* gaseous AlCl2(hmds), name: (bis(trimethylsilyl)amido)dichloroaluminium: binary-encounter-Bethe (BEB) theory on G0W0 levels//ωB97X-D3(BJ) (remark: not checked against measurements) total electron-impact ionization cross section at 70 eV 37.0 Å², total electron-impact ionization cross section at 100 eV 35.4 Å², total electron-impact ionization cross section at 200 eV 27.3 Å², total electron-impact ionization cross section at 500 eV 15.6 Å², total electron-impact ionization cross section at 1000 eV 9.38 Å²
* sapphire (Al2O3), molybdenum substituting for aluminum, charge +2, spin 1/2, about C1 symmetry, nucleus: Al with 6 O at 1.85 to 1.98 Å, 3.57 Å from the atom with the most spin: r2SCAN on HSE06 geometries quadrupole coupling eQVzz/h of ²⁷Al -1.62 MHz, net spin on the atom (in its Voronoi cell) 0.003 electrons